formula	symmetry	theory	result
Bi2AsSe2	C2/m	r2SCAN+rVV10	volume 28 Å³/atom
(110) ZrTaN2 surface	P4/mmm, No. 123	DFT (LDA)	work function Φ 2.9 eV